Calculated properties

1. Zr-Nb-Al compound ZrNb2Al (P4/mmm), neutral Vac_{Zr} defect, 32-atom cell, from the pure elements: r2SCAN energy of formation 3.09 eV
2. Sc6As3Sb2Bi (C2/m): HSE06 density of electronic states g(E) within roughly 0.4 eV on either side of the Fermi level 0.123 states/eV per atom
3. tungsten iron boride (W2FeB2) (P4/mbm): LDA (remark: doubtful: it includes the strain energy of another functional's geometry) enthalpy of formation -0.45 eV/atom
4. potassium lead hafnium selenide (K2PbHfSe4) (P2/m), Ta_{Hf} defect, 1 in 4: mTASK net magnetic moment of the simulation cell (spin only) 1 μB, maximum site-projected spin moment 0.880 μB
5. Fe-Co-Pt compound FeCoPt2 (Cm): vdW-DF-cx density of electronic states g(E) within roughly 0.2 eV on either side of the Fermi level 0.913 states/eV per atom, average Fermi velocity 3.181 10⁵ m/s, DOS spin polarization near EF -56.63 %, maximum site-projected spin moment 2.850 μB
6. D022 VAl3 (I4/mmm), Pd substituting for V, 1 in 9: PBEsol density of electronic states g(E) within roughly 0.4 eV on either side of the Fermi level 0.337 states/eV per atom
7. W-Rh-Ga compound W2Rh9Ga (P4/mmm), Si_{Ga} defect, 1 in 4: HSE06 (remark: doubtful: it includes the strain energy of another functional's geometry) substitutional energy -0.19 eV
8. Hf2Nb3C2N3(100) surface (C2/m), 18.4 Å film: PBEsol theoretical energy band gap 0.00 eV
9. AlCu (P21/m), (010) surface, 6.0 Å film: HSE06 theoretical energy band gap 0.00 eV [expt.: bulk AlCu (body-centered orthorhombic): band gap 0 eV (metallic, no gap)]
10. chalcopyrite copper gallium selenide(110) surface (I-42d), 5.9 Å film: LDA (remark: doubtful: it includes the strain energy of another functional's geometry) surface energy σ 0.60 J m⁻²
11. Y-Rh-Sn compound YRh2Sn (I4/mmm): MACE-MPA-0 (machine-learned potential) (remark: doubtful: it relaxed to a cell whose proportions differ from the given one's by over 8%) cell volume per atom 18.5 Å³ per atom
12. Tl4ZnHgSn2S8 (P2): r2SCAN theoretical energy band gap 1.96 eV
13. Cd2Zn5S5Se2 (R3m), neutral Vac_{Zn} defect (site 1 of 5), 42-atom cell, from the pure elements: SevenNet-0 (machine-learned potential) energy of formation 3.39 eV
14. cerium osmium silicide (CeOsSi3) (I4mm): PBEsol density of electronic states g(E) within roughly 0.2 eV on either side of the Fermi level 0.888 states/eV per atom
15. samarium chromium molybdenum oxide (Sm2CrMoO8) (I-4m2): HSE12s (remark: doubtful: it includes the strain energy of another functional's geometry) E_mix (ref. SmCrO4 and SmMoO4, both I41/amd) 64.29 meV atom⁻¹
16. La2GaAl7 (P-4m2), neutral Al vacancy (site 2 of 5), 30-atom cell, from the pure elements: r2SCAN energy of formation 0.70 eV